At the r²SCAN+rVV10 level, Cu3SiTe (P1, no. 1) shows a volume per atom of 17.8 Å3/atom.
According to r2SCAN meta-GGA, MnGaB (Pmmm, no. 47) has a volume per atom of 11.8 Å3/atom.
According to r2SCAN meta-GGA, HfMoCo4Al2 (P4/mmm, no. 123) has a volume per atom of 13.1 Å3/atom.
According to r2SCAN meta-GGA, Na3CdOF3 (P4/mmm) has a volume per atom of 12.3 Å3/atom.